Formula	Symmetry	System	Method	Largest strain on filling it with Li [%]	Capacity on filling it with Li [mAh/g]
V13O16	C2	element: Li	DFT-r2SCAN	1.7	29